First-principles data

DFT-PBE gives a (112̄0)-oriented film of lanthanum lutetium oxide (ca. 8 Å thick, in the ordered crystal's own setting, outermost La sites occupied by Sc) an ionization energy of 4.91 eV.
DFT (LDA) predicts that a neutral antimony vacancy defect in aluminium antimonide [P3m1] ((0001) biaxial strain ε = -0.75%, 36-atom cell, Al-rich limit) (remark: doubtful: it includes the strain energy of another functional's geometry) has a defect formation energy of 3.28 eV.
DFT-r2SCAN gives a (0001)-oriented surface of Sc-Cd compound ScCd₃ [P6₃/mmc] (film 12.0 angstroms in thickness) a surface energy of 0.85 J/m2.
DFT-PBEsol predicts that a (001)-oriented film of osmium diselenide (about 9 Å thick, with sulfur in place of the outermost selenium) has a mean distance to the nearest neighbour of 2.364 Å, a height between the outermost atoms of 7.046 Å and a distance from a replaced site to the nearest atom of the rest of the film of 2.292 Å.
r2SCAN+D3(BJ) predicts that a neutral Se vacancy in TaMoS2Se2 [P-6m2] (24-atom cell, from the pure elements) has a defect formation energy of 3.20 eV.
DFT-PBEsol gives CoCu [P-6m2] a lattice constant a of 2.456 Å, a lattice constant c of 4.172 Å, a density of 9.332 g/cm³, a mean distance to the nearest neighbour of 2.456 Å and a shortest distance between two atoms of 2.456 Å.
PBE+D3(BJ) predicts that a 2D sheet of HfSTe [P3m1] (N = 2 layers) has a mean distance to the nearest neighbour of 2.653 Å, a height between the outermost atoms of 9.497 Å and a mean spacing of the layers of 6.263 Å.
PET-OMat-S (machine-learned potential) gives nickel antimonide (Ni₃Sb₄) [C2/m] (remark: without LO-TO splitting) a top optical phonon of 212 cm-1.